First-principles data

Formula, Space group, Case, Method, Remark, Result
"amorphous multicomponent oxide with In, Ga and Zn cations in a mole ratio of 3:2:1", -, "O atom (bonded to 3 In and 1 Ga; 3.68 Å from the defect) at interstitial H (charge -1; as a hydroxyl; nearest metals Ga at 2.4 Å, In at 2.8 Å, In at 3.0 Å, In at 3.2 Å and Ga at 3.2 Å)", DFT (r2SCAN), "such values missed their lab check; a learned potential made the glass; it may ionize in a larger cell; metals trap two of the electrons, and in HSE06 such forms are almost never as stable as charge +1; includes a lasting rearrangement of the glass", quadrupole coupling C_Q of ¹⁷O 2.28 MHz; field-gradient asymmetry η 0.14
amorphous GeSe2, -, one HF molecule, transition-state theory on r2SCAN on r2SCAN+rVV10 geometries, "not checked against measurements; a learned potential made the glass; uncertain by an order of magnitude or more; a real film may be far more permeable; in some cells a lower path may be missing, or what the saddle joins is unconfirmed, or the top is approximate, as no saddle converged", "log10 of the permeability in mol/(m s Pa) (dilute gas, 200 °C, median over 5 cells) -16.3; log10 of the permeability in mol/(m s Pa) (dilute gas, 400 °C, median over 5 cells) -15.9"
zinc-blende InP, -, "complex formed by a S atom occupying a P lattice site and a H interstitial, charge 0, atom: P with 4 In at 2.53 to 2.57 Å, 3.1 Å from the defect", PBEsol ΔSCF on r2SCAN geometries, "such values missed their lab check, which had only other elements; one k-point can split like atoms by about 0.3 eV", core-level P 2p binding-energy shift (relative to the perfect crystal) -0.13 eV
Al(CH3)2Cl* → Al(CH3)2* + Cl* step on Al-terminated RuAl(100) at an acetylacetonate (acac) precoverage of 2.5 nm⁻², -, "1.61 nm² cell, acac: acetylacetonate", rev-vdW-DF2, this method missed its lab check on clean surfaces' barriers; the saddle has no imaginary mode on a rigid slab; any barrier to entering the layer is left out, energy of the transition state relative to the gas-phase reactant -0.77 eV
amorphous In-Ga-Zn oxide (In:Ga:Zn = 2:3:1), -, "Ga atom (bonded to 4 O; 3.23 Å from the defect) at an O vacancy (charge +2; the missing O was bonded to 2 Ga and 1 Zn; nearest metals Ga at 2.0 Å, Zn at 2.1 Å, Zn at 2.7 Å, Ga at 3.2 Å and Ga at 3.2 Å)", LAK on r2SCAN geometries, such values missed their lab check; a learned potential made the glass; includes a lasting rearrangement of the glass, quadrupole coupling C_Q of ⁷¹Ga 20.6 MHz
Sr-Hf co-doped wurtzite GaN with 25% Sr and 25% Hf on the cation sites, -, "stress-free, one quasi-random Ga24Sr12Hf12N48 cell, uniform polarization reversal through the layered hexagonal structure", HSE06 on r2SCAN+rVV10 geometries, not checked against measurements, switching barrier 195.5 meV per formula unit
a-InGaZnO4 at a low density of 5.53 g/cm³, -, "O atom (bonded to 3 In; to 4 In without the defect; 2.58 Å from the defect) at an O vacancy with one H 3.2 Å away (charge -1; as H on metal; the missing O was bonded to 3 In and 1 Ga; the metals nearest to the vacant site are Zn at 1.4 Å, In at 1.8 Å, In at 2.3 Å, Ga at 3.0 Å and Ga at 3.5 Å)", DFT (r2SCAN), "such values missed their lab check; a learned potential made the glass; metals trap two of the electrons, and in HSE06 such forms are almost never as stable as charge +1; includes a lasting rearrangement of the glass", quadrupole coupling C_Q of ¹⁷O 5.07 MHz; field-gradient asymmetry η 0.86
α-quartz GeO2, #152, "complex formed by a N atom occupying an O lattice site and an Y atom occupying a Ge lattice site, charge +1, spin 1/2, about C1 symmetry, nucleus: Y with 5 O at 2.05 to 2.81 Å and 1 N at 2.37 Å, part of the defect, 2.37 Å from the atom with the most spin", DD-PBE0 on HSE06 geometries, "a lower, rearranged state exists", net spin on the atom (in its Voronoi cell) 0.004 electrons
"fluorinated wurtzite ZnO(10-10), with 11.9 F per nm²", -, "ligand transfer F* + CH3OH → OCH3* + HF, which hands OCH3 to a top Zn atom (originally bonded to 4 F and 1 O), 1.34 nm² cell", transition-state theory on rev-vdW-DF2//r2SCAN+rVV10, "r2SCAN+rVV10 missed its lab check on barriers; a higher saddle may lie on the way; the products lie above the transition state; the surface is metastable, as it has a lower form", "log10 of the rate of crossing the barrier in s⁻¹ (from the gas at 1 Torr, per free site, 250 °C) 4.6; log10 of the rate of crossing the barrier in s⁻¹ (from the gas at 1 Torr, per free site, 350 °C) 4.2; log10 of the rate constant of crossing the barrier in s⁻¹ (from the adsorbed state, 150 °C) 8.8; log10 of the rate constant of crossing the barrier in s⁻¹ (from the adsorbed state, 250 °C) 9.7; log10 of the rate constant of crossing the barrier in s⁻¹ (from the adsorbed state, 350 °C) 10.4"
"amorphous multicomponent oxide with In, Ga and Zn cations in a mole ratio of 2:1:2", -, "O atom (bonded to 1 In and 2 Ga; to 2 In and 2 Ga without the defect; 3.69 Å from the defect) at interstitial H (charge -1; as H on metal; nearest metals In at 1.8 Å, In at 2.2 Å, Ga at 2.7 Å, Zn at 2.8 Å and Ga at 2.9 Å)", DFT (r2SCAN), such values missed their lab check; a learned potential made the glass; usually not the lowest form at this charge, quadrupole coupling C_Q of ¹⁷O 5.35 MHz; field-gradient asymmetry η 0.50
monoclinic ZrO2(010) between TiN(001) electrodes, -, "Zr atom (bonded to 4 O at 1.92 to 2.10 Å, 1 Cl at 2.61 Å and 1 N at 2.87 Å; bonded to the added Cl; 2.8 Å into the monoclinic ZrO2(010) from the electrode's outer plane) at Cl on O's site (2.3 Å into the monoclinic ZrO2(010) from the electrode's outer plane) in a stack", PBEsol ΔSCF on r2SCAN geometries, "atoms' shifts narrowly missed their lab check; one small model of the interface; the stack has a lower, rebuilt form; includes a wider rearrangement of the stack; the stack's own moments are left out; a final state screened by an electron from the metal, up to 1 eV under the poorly screened one; the oxide's binding energies are probably too high", "difference of the Zr 3d binding energy from that of gaseous ZrF4 (the solid's counted from the Fermi level, and the gas's from the vacuum level) -9.23 eV"
Ge-alloyed polar Pca2₁ Hf0.75Zr0.25O2 with Ge on 6.25% of cation sites, -, "stress-free, one quasi-random Hf23Zr7Ge2O64 cell", hybrid DFT (HSE06), not checked against measurements, lattice constant a 5.294 Å; lattice constant b 5.016 Å; lattice constant c 5.054 Å
bixbyite In2O3, -, "B atom occupying an In lattice site, C2-symmetric In site, charge +3, 1 unpaired electron, B relaxed off the site", r2SCAN + T-matrix, not checked against measurements; the defect's scattering is probably a little low; a charged defect's resonance can depend on the cell's size; leaves out scattering by the defect's spin or reorientation, "lowest resonant phonon-scattering frequency (sharp or broad, from the scattering phase shifts) 2.9 THz"
ordered In0.25Al0.75P, #215, "W atom occupying an Al lattice site, an ordered alloy", hybrid DFT (HSE06), "spin-orbit coupling matters here, and is left out; less sure for a partly filled d or f shell; the host's gap may be too narrow", transition level above valence band (+1/0) 1.44 eV; transition level below conduction band (+1/0) 0.97 eV; transition level above valence band (0/-1) 2.11 eV; transition level below conduction band (0/-1) 0.30 eV
α-cristobalite SiO2(101) slab bearing 4.9 single silanols (≡Si-OH) per square nanometer of surface, -, "band of the Mo-O stretch of OH bonded to Mo (mixed with the motion of the slab's own bonds; one mode per cell) at the reacting site after the step O-MoCl3(OH)* + H2O → O-MoCl2(OH)2* + HCl (earlier: MoCl5 binds at O-H and loses Cl as HCl, then H2O replaces the grafted group's Cl with OH, releasing HCl), 1.6 nm² cell", r2SCAN+rVV10, the product may have lower forms, mean length of the stretching bonds 1.881 Å; Cartesian force constant between the bond's two atoms (along the bond) 20.5 eV/Å²
single Co adatom on the Ru(0001) surface whose outermost layer is one-quarter Cu, -, -, RPBE, not checked against measurements; the added element's arrangement is assumed, hopping diffusion barrier in the easiest direction 0.692 eV